First-principles data

* C14 TiZn₂ (112̄1) surface: DFT (PBEsol) surface energy 1.9 J/m²
* Ca₄Ti₄O₁₁ (11̄0) surface [P1]: DFT (r2SCAN) surface energy 1.2 J/m²
* BaSiP₂ (001) surface [C2/c]: DFT (r2SCAN) surface energy 0.7 J/m²
* LiGeCl₃ (101̄0) surface [R3c]: r²SCAN+rVV10 surface energy 0.2 J/m²
* K₂TeS₄ (310) surface [C2/m]: r²SCAN+rVV10 surface energy 0.4 J/m²
* alpha-GeTe [R3m], (11-20) surface: r²SCAN+rVV10 surface energy 0.5 J/m²
* Ca₂CdAs₂ (011) surface [Cmc2₁]: r²SCAN+rVV10 (remark: may be polar) surface energy 0.9 J/m²
* Na₅Ca₂Al(PO₄)₄ (100) surface [Cc]: DFT (r2SCAN) (remark: perhaps lowered by a distortion) surface energy 0.8 J/m²
* Ti10Ga3Sb3 [Fmm2], (001) surface: DFT (r2SCAN) surface energy 1.6 J/m²
* BiInTe₂ (213̄4) surface [R3̄m]: r²SCAN+rVV10 surface energy 0.4 J/m²
* ordered CdTe₀.₇₅Se₀.₂₅ (110) surface [Pmn2₁]: r²SCAN+rVV10 surface energy 0.3 J/m²
* Mn₂AlC (202̄1) surface [P6₃/mmc]: DFT (r2SCAN) surface energy 1.8 J/m²
* P₄Se₅ (102) surface [Pna2₁]: r²SCAN+D4 surface energy 0.2 J/m²
* MnFe₇ (111) surface [Fm3̄m]: DFT (r2SCAN) surface energy 2.2 J/m²
* GaPSe₂S₂ (012) surface [P222]: DFT (r2SCAN) surface energy 0.2 J/m²
* Mn₃Fe₂Si₃ (112̄2) surface [P6₃/mcm]: DFT (r2SCAN) surface energy 1.9 J/m²